Q: What does PET-OMAD-S (machine-learned potential) give for the point defect In_Si in Cu1 Rh2 Si1 [P4/mmm] (1 in 8)?
A: The substitution energy is 2.3 eV.